First-principles data

crystal & case & method & remark & result \\
\hline
Pbca-ZrO$_2$ (antipolar orthorhombic polymorph) & film constrained in plane to the (111) net of the polar phase, biaxially strained by 0%, in its own energetically favored orientation & r²SCAN+rVV10 & not checked against measurements & energy difference from the polar Pca2_1 film, E − E$_{film}$(Pca2_1) -13.2 meV per formula unit \\
zincblende SiGe & $\mathrm{Cu_{Si}}$, an ordered alloy, charge -2, spin 1/2, about Cs symmetry, nucleus: Cu with 4 Ge at 2.32 to 2.36 Å, part of the defect, 2.36 Å from the atom with the most spin & DD-PBE0 on HSE06 geometries & transition-metal guests' couplings missed their lab check; the orbital term is left out, and may be large & ⁶³Cu anisotropic HFCC T with A∥ = A$_{iso}$ + 2T 47.2 MHz \\
non-crystalline In–Ga–Zn oxide with [In]:[Ga]:[Zn] = 5:1:3 & Zn atom (bonded to 4 O and 1 H; to 4 O without the defect; 1.86 Å from the defect) at interstitial H (charge -1; as H on metal; nearest metals In at 1.8 Å, Zn at 1.9 Å, In at 2.7 Å, Zn at 2.8 Å and Zn at 3.6 Å) & r2SCAN & not checked against measurements; a learned potential made the glass; usually not the lowest form at this charge; without the cell's charged background, about 0.2 eV higher per unit of positive charge; with the core hole its sign may differ & Zn 1s binding energy shift without final-state effects, relative to the Zn average in the defect-free film -0.29 eV; Zn 1s binding energy shift in the initial-state approximation, relative to the same atom without the defect -0.15 eV \\
interstitial H in amorphous Ga-Zn oxide (Ga:Zn = 5:1) & - & HSE06 (relaxed in HSE06) & a learned potential made the glass; not checked against measurements; the RPA puts such levels lower in energy & SD over samples of ε(+1/-1) (most stable site for each charge, hydride only at q = -1) 0.13 eV; sample-to-sample standard deviation of the ε(+1/-1) charge transition level, each charge state at its most stable site 0.16 eV \\
bare W(110) & reaction [C6H5N]H* + Hf(MeCp)2Me(OMe) → [C6H5N]Hf(MeCp)2(OMe)* + CH4 (Hf(MeCp)2Me(OMe) = methoxo(methyl)bis(methylcyclopentadienyl)hafnium) at a full inhibitor layer of aniline (bound by aniline → C6H6N* + ½ H2; 2.0 per nm²), 1.48 nm² cell & optB88-vdW//r²SCAN+rVV10 & not checked against measurements & ΔE$_r$ for forming the adsorbed products from the non-interacting reactants -2.10 eV; reaction energy to the fully separated products, referenced to the separated reactants -1.80 eV \\
amorphous InGaZnO4 of low density (4.75 g/cm³) & O atom (neighbours Ga at 1.82 Å (which has 4 O), Zn at 1.95 Å (4 O), In at 2.02 Å (6 O), In at 2.61 Å (6 O); 3.82 Å from the defect) at an O vacancy (charge +2; the missing O was bonded to 1 In, 1 Ga and 1 Zn; nearest metals Zn at 2.3 Å, In at 3.3 Å, Ga at 3.3 Å and In at 3.6 Å) & HSE06 ΔSCF on r²SCAN geometries & not checked against measurements; a learned potential made the glass; without the cell's charged background, about 0.2 eV higher per unit of positive charge & oxygen 1s core-level binding energy minus its mean value in the film without defects 0.10 eV \\
gas-phase elimination of atomic oxygen from SOBr⁺ yielding SBr⁺ & - & ωB97M-V//ωB97X-D3(BJ) & not checked against measurements & energy of dissociation at 0 K 4.64 eV \\
gas-phase reaction Ti(tBu)(NMe2)3 → Ti(NMe2)3 + tBu & - & a collision-limit estimate on PBE0-D3(BJ) & not checked against measurements & upper limit of log10 k∞ (k∞ in s⁻¹) at 200 °C -2.3; upper limit of log10 k∞ (k∞ in s⁻¹) at 300 °C 1.6; upper limit of log10 k∞ (k∞ in s⁻¹) at 400 °C 4.4 \\